DFT results

[PBE0-D3(BJ) on r2SCAN+rVV10 geometries] densified a-SiO₂, one N2 molecule, at one cell's bottleneck, in a ring of 7 Si and 7 O atoms, centred 1.85 Å from the nearest atom of the undisturbed glass, closest contact N to O 2.38 Å (remark: not checked against measurements; the glass is a bond-switching model): E_TS − E_gas for permeation (TS: highest point of the easiest path through the glass, gas: free-gas reference state) = 2.62 eV, migration energy E_m (deepest site to the peak of the lowest-barrier path across the glass) = 2.28 eV
[PBE0-D3(BJ) on r2SCAN+rVV10 geometries] amorphous SiCN:H dielectric whose H atomic fraction is 21% (represented by Si₄₆N₃₂C₂₆H₂₈), one Xe atom, at one cell's bottleneck, centred 2.21 Å from the nearest atom of the undisturbed glass, closest contact Xe to H 2.54 Å (remark: not checked against measurements; the glass is a bond-switching model; bonds of the glass change; the gas only turns or shifts at the saddle): E_TS − E_gas for permeation (TS: highest point of the easiest path through the glass, gas: free-gas reference state) = 4.20 eV
[PBE0-D3(BJ) on r2SCAN+rVV10 geometries] fluorosilicate glass (SiOF) with 7% F (modelled as Si36F8O68), one H2 molecule, at one cell's bottleneck, in a ring of 12 Si and 12 O atoms, centred 2.5 Å from the nearest atom of the undisturbed glass, closest contact H to O 2.39 Å (remark: not checked against measurements; the glass is a bond-switching model): E_TS − E_gas for permeation (TS: highest point of the easiest path through the glass, gas: free-gas reference state) = -0.01 eV, migration energy E_m (deepest site to the peak of the lowest-barrier path across the glass) = 0.13 eV
[rev-vdW-DF2 on r2SCAN+rVV10 geometries] hydrogen-free a-SiOC containing 9 at.% carbon (Si₄₂C₁₀O₆₄ cell), one He atom, at one cell's bottleneck, in a ring of 10 Si, 1 C and 9 O atoms, centred 2.34 Å from the nearest atom of the undisturbed glass, closest contact He to O 2.38 Å (remark: not checked against measurements; the glass is a bond-switching model): E_TS − E_gas for permeation (TS: highest point of the easiest path through the glass, gas: free-gas reference state) = 0.15 eV, migration energy E_m (deepest site to the peak of the lowest-barrier path across the glass) = 0.21 eV
[rev-vdW-DF2 on r2SCAN+rVV10 geometries] amorphous SiOCN containing 11 atomic percent hydrogen (modeled as Si₄₀O₄₀N₁₈C₁₀H₁₄), one triplet O2 molecule, at one cell's bottleneck, in a ring of 8 Si, 1 C, 2 N and 5 O atoms, centred 2.12 Å from the nearest atom of the undisturbed glass, closest contact O to H 2.27 Å (remark: not checked against measurements; the glass is a bond-switching model; the search can miss sites where the gas takes an electron or reacts): E_TS − E_gas for permeation (TS: highest point of the easiest path through the glass, gas: free-gas reference state) = 0.21 eV, migration energy E_m (deepest site to the peak of the lowest-barrier path across the glass) = 0.48 eV
[r2SCAN on r2SCAN+rVV10 geometries] amorphous-phase Nb₂O₅, one Ne atom (remark: not checked against measurements; a learned potential made the glass; in some cells the top is approximate, as no saddle converged): median permeation barrier over 5 cells (highest point on the lowest-barrier path through the glass, relative to the free gas) = 0.95 eV, overall diffusion barrier along the optimal minimum-energy path (MEP) through the glass, referenced to the lowest-energy site (5-cell median) = 1.01 eV
[r2SCAN+rVV10] OSG (SiCOH) with one methyl group per three Si atoms (modeled as Si₃₀C₁₀O₅₅H₃₀), one Cl2 molecule, at one cell's bottleneck, in a ring of 9 Si and 9 O atoms, centred 2.11 Å from the nearest atom of the undisturbed glass, closest contact Cl to O 2.58 Å (remark: not checked against measurements; the glass is a bond-switching model; a lower path may be missing): E_TS − E_gas for permeation (TS: highest point of the easiest path through the glass, gas: free-gas reference state) = 0.83 eV, migration energy E_m (deepest site to the peak of the lowest-barrier path across the glass) = 1.33 eV, change in the permeation barrier due to zero-point motion = 0.04 eV
[r2SCAN on r2SCAN+rVV10 geometries] amorphous-phase AlN, one He atom (remark: not checked against measurements; a learned potential made the glass; in some cells counted from a lower form of the glass): median permeation barrier over 5 cells (highest point on the lowest-barrier path through the glass, relative to the free gas) = 2.49 eV, overall diffusion barrier along the optimal minimum-energy path (MEP) through the glass, referenced to the lowest-energy site (5-cell median) = 1.84 eV